Simulation summary

Q: What does PBEsol on r2SCAN+rVV10 geometries give for perovskite BaZrO3 with 2 La substituting for Ba and 1 Ba vacancy per 8 formula units (unstressed, most stable arrangement identified, Pm space group, pseudo-cubic notation with a ≤ b ≤ c) (remark: not checked against measurements)?
A: The average lanthanum Born charge along a is 3.95 e, the mean Born effective charge Z*_bb of La is 4.35 e, the mean Z*_cc(La) is 4.03 e, the average barium Born charge along a is 2.68 e, the mean Born effective charge Z*_bb of Ba is 2.71 e and the mean Z*_cc(Ba) is 2.74 e.